Simulation summary

crystal & symmetry & system & functional & result & observed \\
\hline
Ta-W-Mo compound TaW$_{5}$Mo$_{4}$ & P4/mmm & -1.5% biaxial strain in the (001) plane & PBEsol & reflectance (589 nm) 58.95 %; n(589 nm) 3.751; imaginary refractive index (589 nm) 3.739; n(193 nm) 1.109; imaginary refractive index (193 nm) 3.389 & - \\
F$_{5}$O$_{2}$Pd & P1 & at 1 GPa & r2SCAN+D3(BJ) & reflectance (589 nm) 13.36 %; n(193 nm) 0.394; imaginary refractive index (193 nm) 1.703 & - \\
MgVO$_{3}$ (magnesium vanadium oxide) & Cmcm & -1% biaxial strain in the (010) plane & r2SCAN & reflectance (589 nm) 14.77 %; n(589 nm) 2.226; imaginary refractive index (589 nm) 0.200; n(193 nm) 1.924; imaginary refractive index (193 nm) 0.939 & - \\
strontium peroxide (SrO$_{2}$) & Pnma & -0.8% biaxial strain in the (001) plane & TPSSh & reflectance (589 nm) 6.580 %; n(589 nm) 1.690; imaginary refractive index (589 nm) 0.000; n(193 nm) 1.843; imaginary refractive index (193 nm) 0.149 & - \\
Cs2Cu2SnTe4 & C222 & - & PBEsol & reflectance (589 nm) 27.62 %; n(589 nm) 3.008; imaginary refractive index (589 nm) 0.748; n(193 nm) 1.390; imaginary refractive index (193 nm) 2.112 & - \\
silicon-V & - & started as P6/mmm & r2SCAN & reflectance (589 nm) 60.32 %; n(589 nm) 3.011; imaginary refractive index (589 nm) 3.777; n(193 nm) 0.535; imaginary refractive index (193 nm) 2.893 & Si (Fd-3m): refractive index = 3.4179 (at 10000 nm, 300 K) \\
LaPd$_{2}$RhSi$_{3}$Y$_{2}$ & Amm2 & - & PBEsol & reflectance (589 nm) 49.67 %; n(589 nm) 3.579; imaginary refractive index (589 nm) 2.734; n(193 nm) 1.481; imaginary refractive index (193 nm) 2.296 & - \\
B11 AuTi & - & - & PBEsol & reflectance (589 nm) 58.09 %; n(589 nm) 3.534; imaginary refractive index (589 nm) 3.629; n(193 nm) 1.241; imaginary refractive index (193 nm) 2.254 & - \\
Sc-Fe-In compound Sc$_{2}$FeIn & P4/mmm & - & PBEsol & reflectance (589 nm) 52.23 %; n(589 nm) 3.639; imaginary refractive index (589 nm) 2.992; n(193 nm) 0.906; imaginary refractive index (193 nm) 2.097 & - \\
AgAs$_{3}$C$_{4}$ & Ima2 & - & r2SCAN+rVV10 & reflectance (589 nm) 41.25 %; n(589 nm) 3.039; imaginary refractive index (589 nm) 2.092; n(193 nm) 1.608; imaginary refractive index (193 nm) 1.556 & - \\
Al$_{6}$AsN$_{2}$P$_{3}$ & P3m1 & at 4 GPa & PBEsol & reflectance (589 nm) 26.94 %; n(589 nm) 3.152; imaginary refractive index (589 nm) 0.130; n(193 nm) 1.789; imaginary refractive index (193 nm) 2.563 & - \\
Mn-Fe-Pd-Ni compound MnFe$_{4}$Pd$_{2}$Ni & P4/mmm & -1.2% uniaxial strain along [100] & r2SCAN & reflectance (589 nm) 59.60 %; n(589 nm) 2.970; imaginary refractive index (589 nm) 3.694; n(193 nm) 1.109; imaginary refractive index (193 nm) 1.749 & - \\
Al$_{2}$CdGeO$_{6}$ & P-3m1 & on the lattice of ZnAl2GeO6 & rev-vdW-DF2 & reflectance (589 nm) 10.51 %; n(589 nm) 1.958; imaginary refractive index (589 nm) 0.047; n(193 nm) 2.192; imaginary refractive index (193 nm) 0.518 & - \\
Nb-Ir compound NbIr & P4/mmm & - & PBEsol & reflectance (589 nm) 55.63 %; imaginary refractive index (589 nm) 3.271; n(193 nm) 1.175; imaginary refractive index (193 nm) 2.608 & - \\
β-PbO2 & P42/mnm & +2% biaxial strain in the (001) plane & SCAN+rVV10 & reflectance (589 nm) 20.29 %; n(589 nm) 2.444; imaginary refractive index (589 nm) 0.635; n(193 nm) 1.737; imaginary refractive index (193 nm) 0.810 & unstrained PbO2 (tetragonal, P42/mnm): refractive index = 2.229 (293 K) \\
CaP$_{2}$Pd$_{4}$Si$_{2}$Y & P4mm & - & PBEsol & reflectance (589 nm) 46.79 %; n(589 nm) 2.671; imaginary refractive index (589 nm) 2.570; n(193 nm) 1.878; imaginary refractive index (193 nm) 1.791 & - \\